Computed values

crystal & space group & system & method & remark & result \\
\hline
monoclinic hafnium oxide & - & complex formed by hafnium-site tin and a missing oxygen atom, 3-fold Hf-coordinated O site, mean distance 2.08 Å, total magnetic moment 1 μB for q = +1 and 0 μB for q = 0 & r²SCAN & one charge is never the lowest (negative U) & configuration-coordinate difference ΔQ between the q = +1 and q = 0 equilibrium geometries 4.83 amu^½ Å; largest atomic displacement between the +1 and 0 charge states 0.39 Å \\
4H-silicon carbide & P63mc, no. 186 & iridium interstitial, spin state with total moment 0 μB for defect charge +3 and 1 μB for defect charge +2 & HISS & one charge is never the lowest (negative U) & configuration-coordinate difference ΔQ between the q = +3 and q = +2 equilibrium geometries 1.26 amu^½ Å; largest atomic displacement between the +3 and +2 charge states 0.12 Å \\
beta-silicon nitride & P63/m, no. 176 & iridium interstitial, net spin moment: 1 μB for charge -2, 0 μB for charge -3, metastable defect configuration for charge -3 & HSE06 & one charge is never the lowest (negative U) & configuration-coordinate difference ΔQ between the q = -2 and q = -3 equilibrium geometries 1.03 amu^½ Å; largest atomic displacement between the -2 and -3 charge states 0.09 Å \\
silicon-I & - & substitutional scandium, net spin moment: 0 μB for charge +1, 1 μB for charge 0, metastable defect configuration for charge +1 & HISS & - & configuration-coordinate difference ΔQ between the q = +1 and q = 0 equilibrium geometries 3.34 amu^½ Å; largest atomic displacement between the +1 and 0 charge states 0.38 Å \\
α-quartz SiO2 & P3221 & interstitial Ir, net spin 0 μB at charge +3 and 1 μB at charge +2, in a metastable form at charge +2 & DD-r2SCAN & an unsure charge correction & configuration-coordinate difference ΔQ between the q = +3 and q = +2 equilibrium geometries 7.08 amu^½ Å; largest atomic displacement between the +3 and +2 charge states 0.30 Å \\